Mg2SiO4 (Cmc21) by r2SCAN with HSE06 band edges => n-type doping limit below the CBM 2.30 eV